{"formula": "wurtzite aluminum nitride", "sg": "P6_3mc, No. 186", "case": "vacant Al site (Vac_Al)", "xc": "r2SCAN with HSE06 band edges", "E(2-/3-) - E_VBM [eV]": 3.19, "E_CBM - E(2-/3-) [eV]": 2.41}
{"formula": "Mn2As", "sg": "P4/nmm", "case": "(100) surface, ending in Mn2As over Mn2As", "xc": "DFT (r2SCAN)", "surface energy [J m⁻²]": 1.1}
{"formula": "AgScS2", "sg": "P-3m1, No. 164", "case": "Ag interstitial (Ag_i), at the allowed chemical potentials that minimize its formation energy", "xc": "r2SCAN with HSE06 band edges", "E_f(q = +1, EF = E_VBM) [eV]": -0.22, "E_f(q = 0, EF = E_VBM) [eV]": 1.71}
{"formula": "Cd4Te3Se", "sg": "Pmm2, No. 25", "case": "(001) surface, terminated by a half-occupied layer of Cd, with TeSe beneath and, on the other side, terminated by a half-occupied layer of Cd, with 2 Te beneath", "xc": "r2SCAN+rVV10", "avg. surface energy γs [J m⁻²]": 0.47, "isotropic part of the mean tensile surface stress [N/m]": 0.1}
{"formula": "alpha-Al2O3", "sg": "R-3c", "case": "C on Al's site next to Ga on Al's site", "xc": "hybrid DFT (HSE06)", "remark": "C_Al–Ga_Al(-1) has rearranged away from the named sites", "E(+/-) - E_VBM [eV]": 4.77, "E_CBM - E(+/-) [eV]": 3.33}
{"formula": "zincblende gallium(III) arsenide", "case": "Te at the As position (Te_As), at the allowed chemical potentials that minimize its formation energy", "xc": "r2SCAN with HSE06 band edges", "remark": "further charges may be stable", "defect formation energy at mid-gap [eV]": 0.47}
{"formula": "MgZnS2", "sg": "Pmc2_1, No. 26", "case": "(100) surface, ZnS-terminated, with MgS beneath, from the bulk band edges", "xc": "DFT (r2SCAN)", "ionization potential [eV]": 6.9}
{"formula": "MgCd2ZnTe4", "sg": "I-4, No. 82", "xc": "r2SCAN+rVV10", "V/N [Å³ per atom]": 33}